At the r2SCAN+D3(BJ) level, S substituting for O (site 8 of 8) in MgSn3Zn4O8 (space group Pm) (1 in 16) shows an average distance from the dopant site to its 4 nearest neighbors of 2.522 Å and a ΔV/V (per-atom volumes) of 3.179 %.
According to PET-OMAD-S+D3(BJ) (machine-learned potential), Zn2Al10Ga3P6As9 (space group Cm) (dopants far apart) has a pair association energy (negative favors association) of 0.302 eV.
According to hybrid DFT (HSE06), MoSi7C8 (space group P3m1) has an average DOS within approximately ±0.4 eV of the Fermi level of 0.076 states/eV per atom.
At the MS-B86bl level, Zn substituting for V in TaVO5 (space group Pnma) (1 in 4) (remark: doubtful: the moment doesn't fit the electron count, so bands are partly filled on this k-mesh) shows a net spin magnetisation per cell of 2.502 μB and a largest local magnetic moment (spin contribution) of 0.919 μB.
At the hybrid DFT (HSE06) level, the (11-20) surface of ReAcMgO6 (space group P312) (5.2 Å thick) shows an IP of 7.17 eV.
According to hybrid DFT (HSE06), the (010) surface of AgLaCaTe3 (space group P21/m) (8.7 Å thick) has a theoretical min. direct gap of 1.779 eV.
According to r2SCAN+rVV10, a neutral Sn-on-Si antisite (site 5 of 5) in SnSi11 (space group C222) (24-atom cell, Sn-rich) (remark: doubtful: it includes the strain energy of another functional's geometry) has a formation enthalpy of 0.75 eV.
At the DFT (r2SCAN) level, the (101) surface of In2Pd4La (space group I4/mmm) (13.1 Å thick) shows a surface energy σ of 1.10 J m-2.
At the hybrid DFT (HSE06) level, the (10-10) surface of Sc2Au4ZnGa (space group R-3m) (4.0 Å film) shows a WF of 3.86 eV.
According to PET-OMat-S (machine-learned potential), MnAgSe2 (space group R3m) (remark: not the ground state) has a G_Hill of 12.15 GPa, a Hill-averaged Young's modulus of 34.04 GPa, a C11 of 69.89 GPa, a C12 of 41.24 GPa, a C13 of 50.57 GPa and a C33 of 112.5 GPa.
According to hybrid DFT (HSE06), MgFr2F4 (space group I4/mmm) has a theoretical min. direct gap of 7.440 eV.
At the hybrid DFT (HSE06) level, the (010) surface of Rb2In2As2O (space group C2/m) (8.6 Å film) shows a theoretical min. direct gap of 1.417 eV.
At the MS1 level, the (100) surface of Pt7V (space group I4/mmm) (9.7 Å thick) (remark: doubtful: it includes the strain energy of another functional's geometry) shows a surface energy σ of 2.38 J m-2.
According to DFT (PBEsol), a neutral Rh vacancy in FeRh4ZnIn2 (space group P4/mmm) (32-atom cell) has an average DOS within approximately ±0.4 eV of the Fermi level of 0.467 states/eV per atom, a spin polarization near the Fermi level of -33.23 %, a net spin magnetisation per cell of 16.4 μB and a largest local magnetic moment (spin contribution) of 3.238 μB.
At the DFT (r2SCAN) level, Ir2TaTi5 (space group P-4m2) shows an average DOS within approximately ±0.4 eV of the Fermi level of 1.088 states/eV per atom.
At the DFT (r2SCAN) level, yttrium at the tin position in SnNi3 (space group P63/mmc) (1-in-6 replacement) shows a substitution energy of -0.05 eV.
At the hybrid DFT (HSE06) level, Mn4WV3 (space group Pmmm) shows an average DOS within approximately ±0.4 eV of the Fermi level of 0.354 states/eV per atom.
According to DFT (PBEsol), the (11-20) surface of Ni3PtSc4 (space group R-3m) (11.2 Å thick) has a WF of 3.61 eV.
According to DFT (r2SCAN), the (11-20) surface of Ce2N2Se (space group P-3m1) (7.8 Å film) has an IP of 4.42 eV.
According to mBEEF, HgCs2F6 (space group Fm-3m) (remark: doubtful: it includes the strain energy of another functional's geometry) has a heat of formation of -1.93 eV/atom.
At the DFT (r2SCAN) level, platinum at the silver position (13-fold site) in ZnAg4Mg2Ba (space group R-3m) (1-in-16 replacement) shows a substitution energy of -1.23 eV.
According to DFT (PBEsol), GaAgCa2N (space group P21/m) has a heat of formation of -0.60 eV/atom.
According to AM05, Sn2AlLa9 (space group P4/mmm) has an average DOS within approximately ±0.4 eV of the Fermi level of 1.227 states/eV per atom.
According to hybrid DFT (HSE06), Mn substituting for W in CaWO4 (space group I41/a) (12.5% Mn) has a unit-cell parameter a of 5.238 Å, a unit-cell parameter c of 11.46 Å, an average distance from the dopant site to its 4 nearest neighbors of 1.634 Å and a ΔV/V (per-atom volumes) of -0.427 %.